DFT results

compound  system  method  remark  isotropic ¹⁷O hyperfine coupling [MHz]  principal ¹⁷O hyperfine value (smallest in size) [MHz]  principal ¹⁷O hyperfine value (middle in size) [MHz]  principal ¹⁷O hyperfine value (largest in size) [MHz]
amorphous InGaZnO4 of low density (4.75 g/cm³)  O atom (neighbours Zn at 1.86 Å (which has 4 O), Zn at 1.91 Å (4 O), In at 2.05 Å (3 O); 5.09 Å from the defect) at an O vacancy holding one H (charge 0; as H on metal; the missing O was bonded to 1 Ga and 2 Zn; nearest metals Ga at 1.7 Å, Zn at 2.8 Å, Zn at 2.8 Å, In at 3.0 Å and In at 3.6 Å)  LAK on r2SCAN geometries  not checked against measurements; a learned potential made the glass; this form is never the stable one in HSE06  -59.2  -48.5  -48.8  -80.3